Relaxed structures from a DFT study of (CH3)2NNH2 adsorbed on Rh(111) precovered with 3.0 PF3 per nm²

They can include metastable forms and reference structures, such as a clean host or a free molecule. Learned potentials proposed many of the starting structures, and made any amorphous part.

A slab (C2F9H8N2P3Rh64), relaxed in rev-vdW-DF2 with the first 32 atoms held:
88
Lattice="10.7803 0 0 -5.3901 9.336 0 0 0 22.5" pbc="T T F"
Rh 0 1.556 6
Rh 2.695 1.556 6
Rh 5.39 1.556 6
Rh 8.085 1.556 6
Rh -1.347 3.89 6
Rh 1.347 3.89 6
Rh 4.043 3.89 6
Rh 6.738 3.89 6
Rh -2.695 6.224 6
Rh 0 6.224 6
Rh 2.695 6.224 6
Rh 5.39 6.224 6
Rh -4.043 8.558 6
Rh -1.348 8.558 6
Rh 1.348 8.558 6
Rh 4.043 8.558 6
Rh 1.347 0.778 8.2
Rh 4.043 0.778 8.2
Rh 6.738 0.778 8.2
Rh 9.433 0.778 8.2
Rh 0 3.112 8.2
Rh 2.695 3.112 8.2
Rh 5.39 3.112 8.2
Rh 8.085 3.112 8.2
Rh -1.347 5.446 8.2
Rh 1.347 5.446 8.2
Rh 4.043 5.446 8.2
Rh 6.738 5.446 8.2
Rh -2.695 7.78 8.2
Rh 0 7.78 8.2
Rh 2.695 7.78 8.2
Rh 5.39 7.78 8.2
Rh 6.726 7.006 10.345
Rh 2.695 -0.001 10.352
Rh 10.765 -0.001 10.384
Rh 1.339 2.333 10.354
Rh 6.74 2.332 10.358
Rh 9.423 2.327 10.361
Rh 4.036 2.357 10.388
Rh -2.699 4.676 10.369
Rh -0.005 4.682 10.361
Rh 2.683 4.682 10.371
Rh 5.376 4.675 10.369
Rh -1.342 7 10.367
Rh 1.357 7.015 10.431
Rh 4.027 7.011 10.384
Rh -0.003 9.335 10.376
Rh 2.691 9.331 10.384
Rh 2.701 1.562 12.5
Rh 5.37 1.585 12.526
Rh 8.069 1.598 12.511
Rh 1.323 3.862 12.495
Rh 6.72 3.884 12.513
Rh 5.421 6.215 12.487
Rh -1.388 8.579 12.52
Rh 0.006 1.572 12.601
Rh -1.348 3.88 12.592
Rh 4.027 3.899 12.646
Rh -2.714 6.224 12.605
Rh -0.026 6.22 12.598
Rh 2.707 6.201 12.628
Rh -4.024 8.545 12.593
Rh 4.041 8.567 12.607
Rh 1.323 8.588 12.72
P -1.31 5.379 14.445
P -5.354 9.273 14.422
N 3 5.688 14.678
N 3.736 4.4 14.762
P 1.079 9.026 14.802
H 1.932 3.296 14.986
H 5.605 5.386 14.986
H 2.089 5.588 15.151
H 3.548 6.422 15.152
F 1.299 0.445 15.311
F 9.768 0.757 15.339
F -2.393 4.553 15.327
F 5.244 7.91 15.332
F -0.046 4.843 15.353
F -1.484 6.703 15.353
F 7.076 0.99 15.469
H 3.425 2.448 15.477
C 2.902 3.413 15.493
H 5.57 3.673 15.486
C 5.008 4.616 15.496
F -0.353 9.165 15.462
F 1.671 7.984 15.858
H 2.749 3.747 16.535
H 4.797 4.925 16.535

A slab (C2F9H8N2P3Rh64), relaxed in rev-vdW-DF2 with the first 32 atoms held:
88
Lattice="10.7803 0 0 -5.3901 9.336 0 0 0 22.5" pbc="T T F"
Rh 0 1.556 6
Rh 2.695 1.556 6
Rh 5.39 1.556 6
Rh 8.085 1.556 6
Rh -1.347 3.89 6
Rh 1.347 3.89 6
Rh 4.043 3.89 6
Rh 6.738 3.89 6
Rh -2.695 6.224 6
Rh 0 6.224 6
Rh 2.695 6.224 6
Rh 5.39 6.224 6
Rh -4.043 8.558 6
Rh -1.348 8.558 6
Rh 1.348 8.558 6
Rh 4.043 8.558 6
Rh 1.347 0.778 8.2
Rh 4.043 0.778 8.2
Rh 6.738 0.778 8.2
Rh 9.433 0.778 8.2
Rh 0 3.112 8.2
Rh 2.695 3.112 8.2
Rh 5.39 3.112 8.2
Rh 8.085 3.112 8.2
Rh -1.347 5.446 8.2
Rh 1.347 5.446 8.2
Rh 4.043 5.446 8.2
Rh 6.738 5.446 8.2
Rh -2.695 7.78 8.2
Rh 0 7.78 8.2
Rh 2.695 7.78 8.2
Rh 5.39 7.78 8.2
Rh 1.341 2.336 10.349
Rh 5.384 0 10.377
Rh 4.04 2.35 10.391
Rh 6.736 2.335 10.357
Rh 9.426 2.338 10.381
Rh -2.697 4.674 10.376
Rh -0.015 4.673 10.374
Rh 2.68 4.673 10.367
Rh 5.382 4.673 10.371
Rh -4.043 7.012 10.368
Rh -1.342 7.006 10.354
Rh 1.354 7.001 10.418
Rh 4.025 7.001 10.376
Rh -2.702 9.332 10.374
Rh 2.688 9.334 10.382
Rh 5.383 9.335 10.38
Rh -0.007 1.562 12.525
Rh 2.688 1.565 12.51
Rh 5.375 1.578 12.524
Rh 8.07 1.565 12.527
Rh 1.322 3.875 12.493
Rh 6.725 3.887 12.515
Rh -2.701 6.238 12.522
Rh -0.025 6.231 12.525
Rh 5.41 6.232 12.495
Rh -1.355 8.563 12.531
Rh 4.039 8.569 12.523
Rh 4.033 3.892 12.635
Rh 2.714 6.191 12.643
Rh -1.361 3.899 12.716
Rh -4.047 8.571 12.719
Rh 1.336 8.574 12.715
N 3.028 5.646 14.696
P -1.393 3.915 14.835
N 3.764 4.355 14.763
P -4.054 8.6 14.838
P 1.265 8.708 14.825
H 1.98 3.23 14.963
H 5.639 5.317 14.969
H 2.126 5.54 15.183
H 3.582 6.369 15.178
H 3.477 2.402 15.463
C 2.939 3.358 15.485
H 5.591 3.609 15.468
C 5.04 4.557 15.49
F 1.185 0.626 15.644
F 5.945 0.557 15.612
F -2.503 4.721 15.64
F 9.247 2.564 15.655
F -0.147 4.484 15.663
F 0.603 7.52 15.664
F 5.611 7.8 15.663
F -2.816 8.048 15.661
F 2.625 8.733 15.663
H 2.774 3.681 16.529
H 4.844 4.863 16.534

A slab (C2F9H8N2P3Rh64), relaxed in rev-vdW-DF2 with the first 32 atoms held:
88
Lattice="10.7803 0 0 -5.3901 9.336 0 0 0 22.5" pbc="T T F"
Rh 0 1.556 6
Rh 2.695 1.556 6
Rh 5.39 1.556 6
Rh 8.085 1.556 6
Rh -1.347 3.89 6
Rh 1.347 3.89 6
Rh 4.043 3.89 6
Rh 6.738 3.89 6
Rh -2.695 6.224 6
Rh 0 6.224 6
Rh 2.695 6.224 6
Rh 5.39 6.224 6
Rh -4.043 8.558 6
Rh -1.348 8.558 6
Rh 1.348 8.558 6
Rh 4.043 8.558 6
Rh 1.347 0.778 8.2
Rh 4.043 0.778 8.2
Rh 6.738 0.778 8.2
Rh 9.433 0.778 8.2
Rh 0 3.112 8.2
Rh 2.695 3.112 8.2
Rh 5.39 3.112 8.2
Rh 8.085 3.112 8.2
Rh -1.347 5.446 8.2
Rh 1.347 5.446 8.2
Rh 4.043 5.446 8.2
Rh 6.738 5.446 8.2
Rh -2.695 7.78 8.2
Rh 0 7.78 8.2
Rh 2.695 7.78 8.2
Rh 5.39 7.78 8.2
Rh -0.004 4.681 10.349
Rh 2.693 0 10.352
Rh 5.383 0 10.378
Rh 1.341 2.328 10.351
Rh 6.737 2.336 10.359
Rh 9.421 2.325 10.359
Rh 4.035 2.356 10.392
Rh 2.686 4.679 10.366
Rh 5.374 4.675 10.374
Rh 8.077 4.679 10.375
Rh -4.038 6.997 10.381
Rh -1.349 7.005 10.37
Rh 1.356 7.016 10.419
Rh 4.043 7.006 10.377
Rh 2.689 9.329 10.38
Rh 5.384 9.329 10.384
Rh 2.693 1.562 12.501
Rh 5.364 1.587 12.529
Rh 8.061 1.593 12.512
Rh -1.343 3.868 12.519
Rh 1.301 3.878 12.493
Rh 6.726 3.885 12.514
Rh 0.004 6.214 12.514
Rh 5.408 6.215 12.495
Rh -1.389 8.576 12.519
Rh -0.007 1.577 12.605
Rh 4.013 3.898 12.65
Rh 2.698 6.209 12.62
Rh -4.04 8.565 12.614
Rh 4.032 8.566 12.591
Rh -2.678 6.215 12.733
Rh 1.318 8.587 12.729
P 5.346 9.304 14.418
N 3.042 5.751 14.666
N 3.646 4.4 14.771
P -2.306 6.03 14.827
P 1.034 8.969 14.807
H 1.723 3.502 14.89
H 3.704 6.446 15.046
H 5.556 5.22 15.097
H 2.179 5.785 15.226
F 1.183 0.489 15.349
F 9.643 0.756 15.324
F 5.166 7.927 15.329
H 3.082 2.482 15.43
C 2.679 3.502 15.444
F -0.823 5.982 15.42
F 6.837 0.997 15.501
F -0.405 8.877 15.475
H 5.375 3.508 15.563
C 4.887 4.49 15.572
F 7.953 4.751 15.616
F -2.861 7.106 15.839
F 1.763 8.012 15.865
H 2.517 3.835 16.486
H 4.656 4.797 16.607

A slab (C2F9H8N2P3Rh64), relaxed in rev-vdW-DF2 with the first 32 atoms held:
88
Lattice="10.7803 0 0 -5.3901 9.336 0 0 0 22.5" pbc="T T F"
Rh 0 1.556 6
Rh 2.695 1.556 6
Rh 5.39 1.556 6
Rh 8.085 1.556 6
Rh -1.347 3.89 6
Rh 1.347 3.89 6
Rh 4.043 3.89 6
Rh 6.738 3.89 6
Rh -2.695 6.224 6
Rh 0 6.224 6
Rh 2.695 6.224 6
Rh 5.39 6.224 6
Rh -4.043 8.558 6
Rh -1.348 8.558 6
Rh 1.348 8.558 6
Rh 4.043 8.558 6
Rh 1.347 0.778 8.2
Rh 4.043 0.778 8.2
Rh 6.738 0.778 8.2
Rh 9.433 0.778 8.2
Rh 0 3.112 8.2
Rh 2.695 3.112 8.2
Rh 5.39 3.112 8.2
Rh 8.085 3.112 8.2
Rh -1.347 5.446 8.2
Rh 1.347 5.446 8.2
Rh 4.043 5.446 8.2
Rh 6.738 5.446 8.2
Rh -2.695 7.78 8.2
Rh 0 7.78 8.2
Rh 2.695 7.78 8.2
Rh 5.39 7.78 8.2
Rh 1.341 2.335 10.349
Rh 5.384 -0.001 10.376
Rh 4.039 2.349 10.391
Rh 6.736 2.335 10.357
Rh 9.426 2.338 10.381
Rh -2.697 4.674 10.375
Rh -0.015 4.673 10.373
Rh 2.68 4.672 10.367
Rh 5.382 4.672 10.37
Rh -4.043 7.013 10.368
Rh -1.342 7.006 10.354
Rh 1.354 7.001 10.417
Rh 4.025 7.001 10.375
Rh -2.702 9.332 10.374
Rh 2.688 9.334 10.382
Rh 5.382 9.335 10.38
Rh -0.007 1.561 12.525
Rh 2.689 1.566 12.511
Rh 5.375 1.577 12.523
Rh 8.069 1.565 12.526
Rh 1.323 3.875 12.492
Rh 6.725 3.887 12.515
Rh -2.701 6.238 12.521
Rh -0.026 6.231 12.524
Rh 5.41 6.232 12.493
Rh -1.356 8.562 12.53
Rh 4.038 8.568 12.522
Rh 4.034 3.891 12.636
Rh 2.714 6.19 12.642
Rh -1.36 3.897 12.714
Rh -4.047 8.57 12.718
Rh 1.336 8.572 12.713
N 3.014 5.644 14.695
P -1.393 3.912 14.833
N 3.766 4.36 14.763
P -4.056 8.607 14.837
P 1.261 8.691 14.824
H 1.996 3.216 14.974
H 5.63 5.345 14.961
H 2.108 5.521 15.17
H 3.553 6.369 15.19
H 3.504 2.409 15.48
C 2.954 3.359 15.494
H 5.599 3.638 15.475
C 5.039 4.581 15.487
F 5.934 0.534 15.614
F 1.193 0.64 15.637
F -2.492 4.736 15.636
F 9.229 2.564 15.655
F -0.141 4.468 15.661
F 0.605 7.496 15.66
F 5.599 7.822 15.663
F -2.824 8.049 15.665
F 2.62 8.718 15.663
H 2.786 3.688 16.536
H 4.838 4.893 16.528

A slab (C2F9H8N2P3Rh64), relaxed in rev-vdW-DF2 with the first 32 atoms held:
88
Lattice="10.7803 0 0 -5.3901 9.336 0 0 0 22.5" pbc="T T F"
Rh 0 1.556 6
Rh 2.695 1.556 6
Rh 5.39 1.556 6
Rh 8.085 1.556 6
Rh -1.347 3.89 6
Rh 1.347 3.89 6
Rh 4.043 3.89 6
Rh 6.738 3.89 6
Rh -2.695 6.224 6
Rh 0 6.224 6
Rh 2.695 6.224 6
Rh 5.39 6.224 6
Rh -4.043 8.558 6
Rh -1.348 8.558 6
Rh 1.348 8.558 6
Rh 4.043 8.558 6
Rh 1.347 0.778 8.2
Rh 4.043 0.778 8.2
Rh 6.738 0.778 8.2
Rh 9.433 0.778 8.2
Rh 0 3.112 8.2
Rh 2.695 3.112 8.2
Rh 5.39 3.112 8.2
Rh 8.085 3.112 8.2
Rh -1.347 5.446 8.2
Rh 1.347 5.446 8.2
Rh 4.043 5.446 8.2
Rh 6.738 5.446 8.2
Rh -2.695 7.78 8.2
Rh 0 7.78 8.2
Rh 2.695 7.78 8.2
Rh 5.39 7.78 8.2
Rh 2.693 0.018 10.398
Rh 5.387 0.001 10.353
Rh 8.081 0.005 10.38
Rh 1.343 2.332 10.377
Rh 4.046 2.332 10.367
Rh 6.738 2.334 10.37
Rh 9.424 2.33 10.379
Rh -0.005 4.678 10.366
Rh 2.701 4.668 10.371
Rh 5.376 4.658 10.385
Rh 8.075 4.674 10.355
Rh -4.047 7.011 10.367
Rh -1.351 7.006 10.378
Rh 1.342 7.003 10.377
Rh 4.034 7.012 10.373
Rh 5.385 9.333 10.373
Rh 5.398 1.534 12.502
Rh -0.007 1.573 12.518
Rh -1.364 3.903 12.513
Rh 1.312 3.903 12.497
Rh 6.732 3.917 12.516
Rh -2.701 6.221 12.53
Rh 2.679 6.229 12.52
Rh -1.369 8.571 12.52
Rh 1.34 8.56 12.519
Rh 2.695 1.579 12.647
Rh 4.027 3.878 12.607
Rh 5.391 6.216 12.581
Rh 4.04 8.546 12.62
Rh -4.052 8.569 12.613
Rh 8.079 1.567 12.711
Rh -0.014 6.239 12.72
P 5.424 7.639 14.446
N 3.78 3.4 14.659
P 7.962 1.645 14.831
N 2.981 2.148 14.775
P 0.01 6.229 14.841
H 1.162 3.219 14.926
H 4.694 0.926 15.014
H 4.704 3.247 15.088
H 3.3 4.159 15.166
F 4.291 6.875 15.338
F 6.649 7.031 15.326
F 5.336 8.972 15.389
C 3.751 1.14 15.54
H 1.121 1.542 15.533
C 1.722 2.457 15.491
F 6.86 2.572 15.545
H 3.156 0.219 15.571
F 1.343 5.831 15.625
F 7.645 0.347 15.679
F 9.184 2.16 15.697
F -0.956 5.27 15.652
F -0.292 7.546 15.672
H 1.943 2.818 16.511
H 3.949 1.502 16.565
